Na2BaSiSe4 (I-42m)
functional: HSE12s
computed VBM–CBM gap: 3.20 eV